GGA-PBEsol predicts that inverse spinel magnesium indium sulfide (Imma, #74) has a ΔH_f of -0.85 eV atom⁻¹.

r2SCAN+D4 predicts that tetragonal BiOBr (P4/nmm) has a ΔH_f of -1.28 eV atom⁻¹. In the lab, BiOBr (P4/nmm) shows a formation enthalpy of -297 kJ/mol.